LDA gives wurtzite Zn0.67Mg0.33O with Sc on 8.33% of the cation sites and compensating vacancies on 4.17% of the cation sites (stress-free, one quasi-random Zn26Mg16Sc4O48 cell, single domain) (remark: not checked against measurements) a piezoelectric coefficient e31 of -0.36 C m⁻², a piezoelectric coefficient e15 of -0.34 C m⁻² and an effective piezoelectric stress coefficient e31,f of a clamped film of -2.71 C m⁻².

HSE06 gives polar orthorhombic (Pca21) HfO₂ with Na on 6.25% of the cation sites and compensating vacancies on 4.69% of the O sites (0 GPa, Hf₃₀Na₂O₆₁ quasirandom supercell, single configuration, single domain, 1-axis on the long axis, 3-axis on the polarization vector as defined from cubic fluorite) (remark: not checked against measurements; the polar phase is strongly distorted) a piezoelectric coefficient e31 of 0.52 C m⁻², a piezoelectric coefficient e32 of -1.01 C m⁻², a piezoelectric coefficient e15 of 0.19 C m⁻² and a piezoelectric coefficient e24 of 0.75 C m⁻².